Simulation summary

## Fe2CrCSn (No. 123), -2% equibiaxial strain in (001)
r2SCAN results
remark: doubtful
atomic volume: 12.0 Å^3/atom

## Li2MoS4 (I-42m)
r2SCAN+rVV10 results
atomic volume: 23.7 Å^3/atom

## Cr2Mo3HfN6 (No. 156)
r2SCAN results
atomic volume: 9.7 Å^3/atom

## NaCu2VS4 (P-42m), +2.4% uniaxial strain along [110]
HSE06 results
atomic volume: 25.7 Å^3/atom

## SrNa2SiSe4 (No. 121)
HSE06 results
atomic volume: 27.2 Å^3/atom

## ZnFe2RuC (No. 123), uniaxially strained by +1.2% along [001]
WC results
atomic volume: 11.3 Å^3/atom

## CBrAs (No. 160), -0.5% equibiaxial strain in (0001)
r2SCAN+D3(BJ) results
atomic volume: 29.5 Å^3/atom

## CrFe5Pd2 (I4/mmm)
PBEsol results
remark: doubtful
atomic volume: 11.8 Å^3/atom

## AlNiCoSi2 (No. 13)
PBEsol results
atomic volume: 12.3 Å^3/atom

## Pb2CaNBi (No. 123)
PET-OMat-S (machine-learned potential) results
atomic volume: 26.0 Å^3/atom

## Cr2Ru3Al (P4/mmm)
PBEsol results
atomic volume: 12.8 Å^3/atom

## Ru2YGeSi (No. 107)
PBEsol results
atomic volume: 16.8 Å^3/atom